| Crystal | Symmetry | System | Theory | Remark | Surface energy σ [J/m2] | lab value |
|---|---|---|---|---|---|---|
| Hg3Zn2SeTe4 | R3m, rhombohedral | (11-20) surface plane, 4.4 Å film | r2SCAN+D4 | doubtful: it includes the strain energy of another functional's geometry | 0.20 | - |
| NbWSi4 | C2/m | (100) surface, 8.0 Å film | LDA | doubtful: it includes the strain energy of another functional's geometry | 2.34 | - |
| bcc Fe | Im-3m | (111) surface, 4.0 Å film | PBE | doubtful: it includes the strain energy of another functional's geometry | 2.89 | Fe (δ, Im-3m): mean surface energy 1.91 J/m² (at melting point, in argon, zero creep) |
| TiRuTe | F-43m, cubic | (110) surface plane, 6.4 Å film | PET-OMat-S (machine-learned potential) | - | 1.23 | - |
| PdNiSi2 | P2_1/m, monoclinic | (110) surface plane, 8.6 Å film | SevenNet-0 (machine-learned potential) | - | 1.12 | - |
| Si3C2Ge | Imm2, orthorhombic | (100) surface plane, 6.5 Å film | MACE-MPA-0 (machine-learned potential) | - | 1.33 | - |
| ZrTaC2 | P4/mmm, tetragonal | (110) surface plane, 4.6 Å film | PBE | - | 1.66 | - |
| C11b NbSi2 | - | (001) surface plane, 4.1 Å film | r2SCAN | doubtful: it includes the strain energy of another functional's geometry | 1.96 | - |
| zincite (ZnO) | - | (10-10) surface plane, 11.2 Å film | LDA+U | doubtful: it includes the strain energy of another functional's geometry | 1.16 | - |
| GaInAsBi | P3m1, trigonal | (11-20) surface plane, 8.7 Å film | LDA | - | 0.46 | - |
| GaAl2Sb3 | Imm2 | (010) surface, 19.6 Å film | MACE-MPA-0 (machine-learned potential) | - | 0.53 | - |
| LiGaSe2 | R3m, rhombohedral | (11-20) surface plane, 6.1 Å film | PET-OMAD-S (machine-learned potential) | - | 0.31 | - |
| Ni2InSn | Fm-3m, cubic | (110) surface plane, 4.5 Å film | PET-OMAD-S (machine-learned potential) | - | 0.76 | - |
| InGaSb2 | P3m1, trigonal | (11-20) surface plane, 6.7 Å film | PET-MAD-S 1.6 (machine-learned potential) | - | 0.45 | - |
| Pb2ZrTiO6 | Amm2, orthorhombic | (010) surface plane, 4.0 Å film | MACE-MPA-0 (machine-learned potential) | - | 0.84 | - |
| CoFe | Pm-3m, cubic | (110) surface plane, 15.6 Å film | MEAM (force field) | - | 2.48 | - |
| LaYO3 | P-3m1, trigonal | (11-20) surface plane, 5.6 Å film | r2SCAN+D3(BJ)-ATM | - | 1.48 | - |
| cuprite (Cu2O) | - | (111) surface plane, 7.4 Å film | PET-OMAD-S (machine-learned potential) | - | 0.87 | - |
| PtGe2 | Pnnm | (010) surface, 12.4 Å film | r2SCAN | doubtful: it includes the strain energy of another functional's geometry | 1.22 | - |
| Nb2S5 | Pmmn, orthorhombic | (010) surface plane, 7.5 Å film | LDA | - | 0.61 | - |
| ZrTiSi2 | P2_1/m, monoclinic | (010) surface plane, 5.5 Å film | PET-MAD-S 1.6 (machine-learned potential) | - | 1.97 | - |
| TaNbP4 | Cm | (010) surface, 9.7 Å film | PET-MAD-S 1.6 (machine-learned potential) | - | 2.02 | - |
| TiW | Cmmm, orthorhombic | (100) surface plane, 4.7 Å film | PBEsol | - | 2.88 | - |
| CrMo3C2N2 | P-6m2, hexagonal | (11-20) surface plane, 5.6 Å film | LDA | doubtful: it includes the strain energy of another functional's geometry | 3.29 | - |
| TiTaSi4 | F222 | (110) surface, 6.2 Å film | PET-OMAD-S (machine-learned potential) | - | 2.62 | - |
| MgZnSe2 | P6_3mc, hexagonal | (10-10) surface plane, 3.5 Å film | PBEsol | - | 0.36 | - |
| TaW2CN2 | Amm2, orthorhombic | (010) surface plane, 17.6 Å film | MACE-MPA-0 (machine-learned potential) | - | 2.24 | - |
| NbW4 | R-3m, rhombohedral | (0001) surface plane, 9.3 Å film | MACE-MPA-0 (machine-learned potential) | - | 3.91 | - |
| In2GaAl2Sb5 | R3m, rhombohedral | (11-20) surface plane, 9.0 Å film | PBE | - | 0.41 | - |
| CoNiIn2 | P4/mmm, tetragonal | (110) surface plane, 8.6 Å film | LDA | - | 1.29 | - |
| GeSiO4 | Cmmm | (100) surface, 12.3 Å film | r2SCAN+D3(BJ)-ATM | - | 1.51 | - |
| TlSe-type TlInSe2 | - | (101) surface plane, 10.4 Å film | PET-OMat-S (machine-learned potential) | - | 0.32 | - |